GGA-PBE predicts that Mo1 O9 W2 (Cmmm, orthorhombic) (at 7.5 gigapascals) (remark: doubtful) has a hole mass (harmonic mean over directions) of 1.868 m_e. GGA-PBEsol predicts that ordered Ge0.0625Si0.9375 (P3m1, trigonal) (+2.4% shear deformation between [0001] and [11-20]) (remark: doubtful: the gap is so narrow that the bands may be inverted) has a hole mass (harmonic mean over directions) of 0.244 m_e. GGA-PBEsol predicts that ordered Si0.5Ge2.5N4 (Pm, monoclinic) ((001) biaxial strain, ε = +2.4%) (remark: doubtful) has a hole mass (harmonic mean over directions) of 1.367 m_e and an energy relative to the unstrained cell of 14.40 meV/atom. r2SCAN+D3(BJ)-ATM+SOC gives cubic perovskite sodium tantalate (at 4 gigapascals) (remark: doubtful) a hole mass (harmonic mean over directions) of 1.580 m_e. GLLB-SC predicts that YAl3O6 (R3) has a hole mass (harmonic mean over directions) of 1.289 m_e. PW91 gives Mg2ZrSiO6 (Pmm2) (remark: doubtful) a hole mass (harmonic mean over directions) of 1.605 m_e. WC predicts that Al3 As1 P2 (P3m1, trigonal) has a hole mass (harmonic mean over directions) of 0.306 m_e. GGA-PBE gives Br6 Ca1 Rb2 Sn1 (P4/mmm, tetragonal) (keeping the Rb2PbSnBr6 lattice) a hole mass (harmonic mean over directions) of 0.187 m_e.